With r²SCAN+rVV10, we obtain for a 2D sheet of B₂O₃ (space group R3̄c) (1 layer) an ionization potential (IP) of 7.46 eV.

Calculations on In₂GaAlSe₃S₃ (space group P1) with hybrid DFT (HSE06) yield a calculated E_gap of 0.88 eV.

Calculations on the (110) surface of chalcopyrite MgSiAs2 (space group I-42d) (6.3 Å film) with DFT-PBE yield a surface energy γ of 0.62 J/m².

With rev-vdW-DF2, we obtain for WSSe (space group Pm) a heat of formation of -0.75 eV per atom.

Calculations on the (001) surface of Ru₂Rh (space group C2/c) (6.4 Å film) with DFT (r2SCAN) (remark: doubtful: it includes the strain energy of another functional's geometry) yield a surface energy γ of 2.63 J/m².

Calculations on Fe₂CoNi (space group P4/mmm) with revPBE yield a magnetic moment per atom of 1.99 Bohr magnetons per atom.

Calculations on Cs₂Li₂SiO₄ (space group P1̄) with DFT-PBEsol (remark: doubtful: it includes the strain energy of another functional's geometry) yield a heat of formation of -2.25 eV per atom.

Calculations on Sn substituting for Ti in TiMoS2Te2 (space group P3m1) (1 in 4) with PBE+D3(BJ) yield a mean density of states in a window of roughly ±0.4 eV centred on E_F of 0.391 states/eV per atom.

Calculations on a V_C⁰ center (site 3 of 3) in SnSi₅C₆ (space group P31m) (36-atom cell) with DFT (r2SCAN) (remark: doubtful) yield a total spin magnetic moment of the cell of 0.221 μ_B and a maximum local spin moment of 0.017 μ_B.

Calculations on a 2D sheet of WMoS₂O₂ with revPBE yield a ΔE_mix vs. isostructural 2D WMoO₄ and 2D WMoS₄ of 45.35 meV/atom.

Calculations on a V_Se⁰ center in trigonal Se (27-atom cell) with DFT-PBE yield an average nearest-neighbor outward relaxation at the defect site of -0.304 Å and a maximum displacement of a host atom from its unrelaxed position of 0.431 Å.

When the (0001) surface of Ru (P63/mmc) is measured, the work function is 5.4 eV (hcp, single crystal, (0001) face). With DFT-PBE, we obtain for the (0001) surface of hexagonal close-packed Ru (12.7 Å film) a work function φ of 5.01 eV.